{"formula": "V2Cr2GaSe8(1 1 0) surface", "sg": "Imm2", "case": "film 15.1 angstroms in thickness", "xc": "r2SCAN+rVV10", "ionization potential [eV]": 5.41}
{"formula": "potassium tetrafluoromanganate(III) (KMnF4)", "sg": "P2_1/c", "case": "(0 1 0) face, film 3.8 angstroms in thickness", "xc": "PBEsol+U", "ionization potential [eV]": 7.23}
{"formula": "CaAg2SnS4(1 0 0) surface", "sg": "I-42m", "case": "film 9.2 angstroms in thickness", "xc": "r²SCAN", "ionization potential [eV]": 5.79}
{"formula": "SnAu2F8", "sg": "P-1", "case": "sheet, 1 layer", "xc": "rVV10", "ionization potential [eV]": 9.03}
{"formula": "zinc indium sulfide (ZnIn2S4)", "case": "sheet", "xc": "GGA-PBEsol", "remark": "doubtful", "ionization potential [eV]": 4.28}
{"formula": "In5N2PAs2(1 0 0) surface", "sg": "Imm2", "case": "film 7.8 angstroms in thickness", "xc": "DFT-LDA", "ionization potential [eV]": 5.19}
{"formula": "Ti2HgBr4(0 1 0) surface", "sg": "C2/m", "case": "film 5.2 angstroms in thickness", "xc": "HSE", "ionization potential [eV]": 4.53}
{"formula": "aluminum chloride (AlCl3)", "sg": "R-3", "case": "sheet, number of layers: 1", "xc": "optB88-vdW", "ionization potential [eV]": 8.21}
{"formula": "aluminum niobate (AlNbO4)", "sg": "C2/c", "case": "(0 1 0) face, film 10.1 angstroms in thickness", "xc": "HSE", "ionization potential [eV]": 8.02}
{"formula": "BaYAgSe3(1 1 0) surface", "sg": "Cmcm", "case": "film 8.1 angstroms in thickness", "xc": "r2SCAN+rVV10", "ionization potential [eV]": 4.90}
{"formula": "BeTl2SiTe4", "sg": "I-42m", "case": "(100) surface, 8.3 Å film", "xc": "MS0", "ionization potential [eV]": 5.55}
{"formula": "RbKAg2Te2(11-20) surface", "sg": "P-3m1", "case": "film 9.5 angstroms in thickness", "xc": "HSE", "ionization potential [eV]": 4.87}
{"formula": "FrK2NbO4", "sg": "I-42m", "case": "(100) surface, 16.2 Å film", "xc": "HISS", "ionization potential [eV]": 6.88}
{"formula": "rutile SnO2", "sg": "P42/mnm", "case": "(101) surface, 13.3 Å film", "xc": "vdW-DF-cx", "ionization potential [eV]": 7.25, "lab value": "SnO2 (P42/mnm): ionisation energy = 8.6 eV"}
{"formula": "In2SeS", "sg": "Pmn21", "case": "(110) surface, 7.6 Å film", "xc": "HSE", "ionization potential [eV]": 6.02}
{"formula": "CdNiF4", "sg": "Cmmm", "case": "(100) surface, 10.4 Å film", "xc": "LDA+U", "ionization potential [eV]": 8.22}
{"formula": "Ba2RuO2Se2(0 1 0) surface", "sg": "C2/m", "case": "film 8.0 angstroms in thickness", "xc": "HSE12s", "ionization potential [eV]": 3.85}
{"formula": "rutile-type silica(1 0 0) surface", "case": "film 8.4 angstroms in thickness", "xc": "revTPSS", "ionization potential [eV]": 8.65, "lab value": "SiO2 (amorphous): ionisation energy = 9.4 eV"}
{"formula": "Sr2CuCrO3S(1 0 0) surface", "sg": "P4/nmm", "case": "film 5.8 angstroms in thickness", "xc": "r2SCAN+rVV10", "ionization potential [eV]": 3.25}
{"formula": "PbClI", "sg": "P3m1", "case": "sheet, number of layers: 2", "xc": "HSE12", "remark": "doubtful", "ionization potential [eV]": 7.36}
{"formula": "Mn2SnS6", "sg": "C2/m", "case": "sheet, number of layers: 2", "xc": "rVV10", "ionization potential [eV]": 6.25}
{"formula": "MnNi2S6", "sg": "C2/m", "case": "sheet, number of layers: 2", "xc": "HISS", "ionization potential [eV]": 6.19}
{"formula": "Sn3Ge2Si", "sg": "I-4m2", "case": "(100) surface, 6.5 Å film, hydrogen-capped", "xc": "HSEsol", "ionization potential [eV]": 4.97}
{"formula": "Ag2Cr2TiSe6(10-10) surface", "sg": "P-31m", "case": "film 10.8 angstroms in thickness", "xc": "HSEsol", "remark": "doubtful: this k-mesh is coarse for a metal", "ionization potential [eV]": 5.62}